Computed values

Within harmonic transition-state theory on r²SCAN+rVV10//rev-vdW-DF2, the reaction CH3CC* → CH2CC* + H* on Co/Si-terminated CoSi2(110) (remark: the same calculation in rev-vdW-DF2 missed its lab check on barriers) is found to have a log10 of the rate constant of the forward reaction in s⁻¹ at 200 °C of 0.3, a log10 of the rate constant of the forward reaction in s⁻¹ at 300 °C of 2.4, a log10 of the rate constant of the forward reaction in s⁻¹ at 400 °C of 3.9 and a lg(k$_{rev}$/s⁻¹) at 300 °C, site-normalised, unit coverages of 4.3.
Within harmonic transition-state theory on rev-vdW-DF2, the reaction AlH(CH3)2* → AlH(CH3)* + CH3* on Al-terminated γ-TiAl(110) precovered with 7.3 I per nm² (1.37 nm² of surface per periodic cell) (remark: this method missed its lab check on clean surfaces' barriers; the surface itself rearranges; the layer rearranges into a lower form than its reference; an adsorbed state may be short-lived; the layer has a lower arrangement that the search missed; the barrier may be too high, as the path starts above the reactants' lowest state; counts from the reactant's rearranged layer; the top may be too high, as its layer is in a higher form than the reactant's; the search may have missed a lower arrangement of the layer; may include a further rebuilding of the surface; no saddle was found on the path) is found to have a log10 of the rate constant of the forward reaction in s⁻¹ at 200 °C of -0.2, a log10 of the rate constant of the forward reaction in s⁻¹ at 300 °C of 2.2 and a log10 of the rate constant of the forward reaction in s⁻¹ at 400 °C of 3.9.
SiH$_{3}$CH$_{3}$* dissociation to SiH$_{2}$CH$_{3}$* and H* on the Co/Si-terminated CoSi(100) surface at a preadsorbed CH$_{2}$CHCH$_{2}$ coverage of 3.4 nm⁻² (1.17 nm² of surface per periodic cell) was studied in harmonic transition-state theory on rev-vdW-DF2 (remark: this method missed its lab check on clean surfaces' barriers; the layer rearranges into a higher form than its reference, and a lower one may exist; the barrier may be too high, as the path starts above the reactants' lowest state), where its log10 of the rate constant of the forward reaction in s⁻¹ at 200 °C equals 9.7, its log10 of the rate constant of the forward reaction in s⁻¹ at 300 °C equals 10.3, its log10 of the rate constant of the forward reaction in s⁻¹ at 400 °C equals 10.7 and its lg(k$_{rev}$/s⁻¹) at 300 °C, site-normalised, unit coverages equals 10.3.
Within harmonic transition-state theory on r²SCAN+rVV10//rev-vdW-DF2, dissociation of adsorbed cyclo[C(CH$_{2}$)CHCHCHCH] into adsorbed cyclo[C(CH$_{2}$)CCHCHCH] and adsorbed H on the Si-terminated ZrSi$_{2}$(021) slab (axis convention c < a < b) (remark: the same calculation in rev-vdW-DF2 missed its lab check on barriers) is found to have a log10 of the rate constant of the forward reaction in s⁻¹ at 200 °C of 5.0, a log10 of the rate constant of the forward reaction in s⁻¹ at 300 °C of 6.4, a log10 of the rate constant of the forward reaction in s⁻¹ at 400 °C of 7.4, a lg(k$_{rev}$/s⁻¹) at 300 °C, site-normalised, unit coverages of 2.5 and a log₁₀ of the surface reaction probability per collision from the gas phase at 300 °C of 0.0.
Within harmonic transition-state theory on RPBE//rev-vdW-DF2, the reaction Ru(acac)2(CO)2* → Ru(acac)(CO)2* + acac* on Ru/Si-terminated CsCl-type RuSi(110) (acac: acetylacetonate) (remark: DFT didn't follow the whole path; the reactant is unbound in this method, so this means little) is found to have a log10 of the rate constant of the forward reaction in s⁻¹ at 200 °C of 5.2, a log10 of the rate constant of the forward reaction in s⁻¹ at 300 °C of 6.7 and a log10 of the rate constant of the forward reaction in s⁻¹ at 400 °C of 7.8.
Within harmonic transition-state theory on optB88-vdW//rev-vdW-DF2, the reaction NH* + O* → OH* + N* on Si/Ti-terminated C54-TiSi2(131) (axes a < b < c) (remark: the same calculation in rev-vdW-DF2 missed its lab check on barriers) is found to have a log10 of the forward reaction rate per site in s⁻¹ at unit coverages and 200 °C of -7.0, a log10 of the forward reaction rate per site in s⁻¹ at unit coverages and 300 °C of -3.5, a log10 of the forward reaction rate per site in s⁻¹ at unit coverages and 400 °C of -1.0 and a lg(k$_{rev}$/s⁻¹) at 300 °C, site-normalised, unit coverages of 2.3.
the reaction Hf(HN(CH3)2)(N(CH3)2)CpN* → Hf(N(CH3)2)CpN* + HN(CH3)2* on Hf/N-terminated HfN(100) was studied in harmonic transition-state theory on r²SCAN+rVV10//rev-vdW-DF2 (remark: the same calculation in rev-vdW-DF2 missed its lab check on barriers; the barrier may be far too high, as the path may not begin at the reactant's lowest pose; no saddle, as the path falls straight to the products), where its log10 of the rate constant of the forward reaction in s⁻¹ at 200 °C equals -0.9, its log10 of the rate constant of the forward reaction in s⁻¹ at 300 °C equals 1.6, its log10 of the rate constant of the forward reaction in s⁻¹ at 400 °C equals 3.4 and its lg(k$_{rev}$/s⁻¹) at 300 °C, site-normalised, unit coverages equals 1.4.
the reaction Al(CH3CH(CH2)CH3)(iPr-amd)* → Al(iPr-amd)* + CH3CH(CH2)CH3* on Al/Cu-terminated η2-CuAl(001) (axes b < c < a) (iPr-amd: N,N'-diisopropylacetamidinate) was studied in harmonic transition-state theory on rev-vdW-DF2 (remark: this method missed its lab check on barriers), where its log10 of the rate constant of the forward reaction in s⁻¹ at 200 °C equals 6.3, its log10 of the rate constant of the forward reaction in s⁻¹ at 300 °C equals 8.0, its log10 of the rate constant of the forward reaction in s⁻¹ at 400 °C equals 9.2 and its lg(k$_{rev}$/s⁻¹) at 300 °C, site-normalised, unit coverages equals 9.9.
Within harmonic transition-state theory on RPBE//rev-vdW-DF2, H* + NiHCl* → H$_{2}$* + NiCl* on Al-terminated NiAl(100) (remark: no saddle was found on the path) is found to have a log10 of the forward reaction rate per site in s⁻¹ at unit coverages and 200 °C of 5.7, a log10 of the forward reaction rate per site in s⁻¹ at unit coverages and 300 °C of 7.7, a log10 of the forward reaction rate per site in s⁻¹ at unit coverages and 400 °C of 9.1 and a lg(k$_{rev}$/s⁻¹) at 300 °C, site-normalised, unit coverages of 12.6.
the surface reaction TaCl$_{5}$_ad → TaCl$_{4}$_ad + Cl_ad on Al-terminated Al$_{3}$Ta(110) in the presence of 17.2 coadsorbed H per nm² (1.4 nm² of surface per periodic cell) was studied in harmonic transition-state theory on r²SCAN+rVV10//rev-vdW-DF2 (remark: the same calculation in rev-vdW-DF2 missed its lab check on clean surfaces' barriers; the surface itself rearranges; it may split as it lands; the search may have missed a lower arrangement of the layer; may include a further rebuilding of the surface; may be too fast, as any rise to the separated fragments isn't counted), where its log10 of the rate constant of the forward reaction in s⁻¹ at 200 °C equals 10.9, its log10 of the rate constant of the forward reaction in s⁻¹ at 300 °C equals 11.0 and its log10 of the rate constant of the forward reaction in s⁻¹ at 400 °C equals 11.2.
Within harmonic transition-state theory on RPBE//rev-vdW-DF2, (CH$_{3}$)$_{3}$CNH$_{2}$* dissociation to CH$_{3}$C(CH$_{2}$)(CH$_{3}$)NH$_{2}$* + H* on NH/Ru(0001) with 7.9 NH species/nm² (1.02 nm² of surface per periodic cell) (remark: the layer rearranges into a higher form than its reference, and a lower one may exist; may be too fast, as any rise to the separated fragments isn't counted; the reactant is unbound in this method, so this means little) is found to have a log10 of the rate constant of the forward reaction in s⁻¹ at 200 °C of 1.2, a log10 of the rate constant of the forward reaction in s⁻¹ at 300 °C of 3.2 and a log10 of the rate constant of the forward reaction in s⁻¹ at 400 °C of 4.6.
the reaction Mo(CH3C(CH2)(CH3)N)((CH3)3CN)* → Mo((CH3)3CN)* + CH3C(CH2)(CH3)N* on Si-terminated Mo5Si3(110) was studied in harmonic transition-state theory on rev-vdW-DF2 (remark: this method missed its lab check on barriers), where its log10 of the rate constant of the forward reaction in s⁻¹ at 200 °C equals 1.1, its log10 of the rate constant of the forward reaction in s⁻¹ at 300 °C equals 3.2, its log10 of the rate constant of the forward reaction in s⁻¹ at 400 °C equals 4.7 and its lg(k$_{rev}$/s⁻¹) at 300 °C, site-normalised, unit coverages equals 6.8.